Computed values

r2SCAN gives Ca-site Sb in fluorite CaF2 (remark: this charge state isn't settled) a d_min(Sb–Ca), q = -5 of 3.19 angstrom and a distance of the Sb atom from the lattice site, charge -5 of 0.94 angstrom.